| Crystal | Symmetry | Method | net spin moment [μ_B/atom] |
|---|---|---|---|
| PaFe2Si2 | I4/mmm | PBE | 0.00 |
| As14BaSr2 | P21/c | r2SCAN+rVV10 | 0.00 |
| CoScSn | P63/mmc | r2SCAN | 0.00 |
| BaCdHSb | P4/nmm | r2SCAN+rVV10 | 0.00 |
| Sc3BCl3 | Pm-3m | r2SCAN | 0.00 |
| Au2Ra3 | P4/mbm | r2SCAN | 0.00 |
| HfMoTe | P4/nmm | r2SCAN+rVV10 | 0.00 |
| BaY2F8 | C2/m | r2SCAN | 0.00 |
| GeNa2O3 | Ama2 | r2SCAN+rVV10 | 0.00 |
| Ta2PSe2 | P-3m1 | optB86b-vdW | 0.00 |
| 3R-CNb2S2 | - | r2SCAN | 0.00 |
| Be2VO3F3 | P21 | r2SCAN | 0.00 |